1. cubic CdF2, (110) facet, 7.7 Å thick layer: GGA-PBE ionization potential 7.45 eV [experiment: CdF2 (Fm-3m): ionisation energy = 11.7 eV (photoemission threshold, Ar-sputtered and annealed surface, UPS)]